First-principles data

Task: estimate the r2SCAN+rVV10 result for the reaction Mo(PhEt)2 → Mo(PhEt)* + PhEt* (Mo(PhEt)2 = bis(ethylbenzene)molybdenum) on bare Mo(110) surface (cell footprint 1.12 nm²) (remark: not checked against measurements; a structure isn't fully relaxed).
Answer: ΔE, separated reactants → adsorbed products -5.14 eV

Task: estimate the r2SCAN+rVV10//rev-vdW-DF2 result for Cl atom transfer from adsorbed WCl₆ to the Si-terminated (112) surface of tetragonal WSi₂, leaving WCl₅* (remark: this method puts whole depositions too far uphill).
Answer: surface reaction energy ΔE, each adsorbate in its own cell -1.64 eV

Task: estimate the RPBE//rev-vdW-DF2 result for the reaction Rh(acac)(CO)2* → Rh(acac)(CO)* + CO* on Si-terminated MnP-type RhSi(011) (axes b < a < c) (acac: acetylacetonate) (remark: this method puts whole depositions too far uphill).
Answer: surface reaction energy ΔE, each adsorbate in its own cell -0.44 eV

Q: What does RPBE//rev-vdW-DF2 give for the elementary step *AlCl → *Al + *Cl on Rh(111) (remark: this method puts whole depositions too far uphill)?
A: The surface reaction energy ΔE, each adsorbate in its own cell is 1.03 eV.

Q: What does optB88-vdW//rev-vdW-DF2 give for Cl transfer from adsorbed MoOCl₂ to the Mo/Si-terminated tetragonal MoSi₂(110) surface to give MoOCl* and Cl* (remark: this method puts whole depositions too far uphill)?
A: The surface reaction energy ΔE, each adsorbate in its own cell is 0.05 eV.

Q: What does rev-vdW-DF2 give for the reaction Si(CH3)(OC(CF3)(CHC(CF3)(O)))* → hfac* + SiCH3* on Ir(111) (hfac: hexafluoroacetylacetonate) (remark: not checked against measurements)?
A: The surface reaction energy ΔE, each adsorbate in its own cell is 0.31 eV.

Q: What does RPBE//rev-vdW-DF2 give for the elementary step CH₃C(CH)CHC(C)CH₂* + * → CH₃C(C)CHC(C)CH₂* + H* on Ru(101̄5) (remark: not checked against measurements)?
A: The surface reaction energy ΔE, each adsorbate in its own cell is -0.65 eV.

Task: estimate the HSE06-D3(BJ)//r2SCAN+rVV10 result for the reaction In (adatom) + Ga (top layer) → In (top layer) + Ga (adatom) (an adatom's exchange into the top layer) on clean (101̄0) face of GaN (cell cross-section 1.32 nm² parallel to the surface) (remark: not checked against measurements).
Answer: reaction energy 0.87 eV

Task: estimate the ωB97M-V//r2SCAN+rVV10 result for the reaction O-H* + AlMe2(OiPr) → O-AlMe(OiPr)* + CH4 (AlMe2(OiPr) = isopropoxodimethylaluminium) on methylated amorphous SiO2 (a model of SiOCH), with 2.8 Si-CH3 and 1.4 OH per nm² (1.45 nm² cell) (remark: not checked against measurements; one patch of a glass that a learned potential made; the slab may have a lower form).
Answer: ΔE, separated reactants → adsorbed products -2.49 eV, ΔE, separated reactants → separated products -2.30 eV and desorption energy of the gaseous by-product 0.20 eV

Q: What does optB88-vdW//rev-vdW-DF2 give for the reaction COOH* → CO* + OH* on Si-terminated Mo5Si3(110) (remark: not checked against measurements)?
A: The surface reaction energy ΔE, each adsorbate in its own cell is -1.07 eV.

Q: What does r2SCAN+rVV10//rev-vdW-DF2 give for the reaction Al(CH3CH(CH2)CH3)2(iPr-amd)* → Al(CH3CH(CH2)CH3)(iPr-amd)* + CH3CH(CH2)CH3* on Al/Ni-terminated NiAl(110) (iPr-amd: N,N'-diisopropylacetamidinate) (remark: this method puts whole depositions too far uphill)?
A: The surface reaction energy ΔE, each adsorbate in its own cell is -0.58 eV.

Q: What does PBE0-D3(BJ) on r2SCAN+rVV10 geometries give for the reaction Al-O + H2O → Al-OH + H-O of one molecule with one Al-O bond in non-crystalline Al₂O₃ (typical-bond average, N = 3) (remark: the same calculation in r2SCAN+rVV10 missed its lab check on reaction energies; a learned potential made the glass; the search is unsure in glasses with a metal; many such bonds gave no path; at some sites the attacked bond doesn't fully break; at some sites it includes a lasting rearrangement of the glass)?
A: The ΔE_rxn (vs. free molecule + empty glass, negative = favourable) is 0.56 eV.